V diffusing along the (10-12)[1-210] STGB of hcp Ru
functional: RPBE
remark: the same calculation in r2SCAN missed its lab check; may depend on the cell's width
V interstitial(cy) migration barrier along [10-1-1]: 1.84 eV